1. WNbO₄ (Cmmm, #65), +4.5% shear strain between [001] and [100]: GGA-PBEsol (remark: doubtful: the average over energy may be far from the value at the Fermi level itself, and can even change the other way) DOS near EF (about ±0.2 eV) 0.474 states/eV per atom
2. BiInS₂ (P3m1, #156), at 6 GPa: GGA-PBEsol DOS near EF (about ±0.2 eV) 0.240 states/eV per atom, mean carrier speed at the Fermi energy 7.007 10⁵ m/s
3. AgMo (P6̄m2, #187): GGA-PBE computed band-gap energy 0.00 eV
4. TiZrH₂ (Pmm2, #25): GGA-PBE atomic volume 11.6 A^3/atom
5. NbTaY₂O₈ (C2, #5): MACE-MPA-0 (machine-learned potential) (remark: without LO-TO splitting) highest-frequency Γ mode without LO–TO splitting 774 1/cm
6. PtZnF₆ (R3̄, #148): PET-OMat-S (machine-learned potential) bulk modulus K 34 GPa
7. Ge₂SiC (P4̄m2, #115): LAK DOS near EF (about ±0.2 eV) 0.018 states/eV per atom
8. Zr₂Se₃S₃, 2D sheet: GGA-PBE (remark: without LO-TO splitting) highest-frequency Γ mode without LO–TO splitting 520 1/cm
9. wurtzite gallium mononitride (P6₃mc, #186), -2% uniaxial strain along [0001]: GGA-PBE computed minimum direct band gap 2.016 eV; vs lab value: unstrained GaN (P63mc): band gap = 3.42 eV (direct)
10. ZrTi5 (P-6m2): EAM (force field) atomic volume 18.8 A^3/atom
11. strontium pyroniobate (Cmc2₁, #36): GGA-PBEsol directionally averaged hole effective mass (harmonic mean) 1.851 m_e
12. CsLuC2O6 (C2/c), at 20 GPa: SevenNet-0 (machine-learned potential) atomic volume 11.3 A^3/atom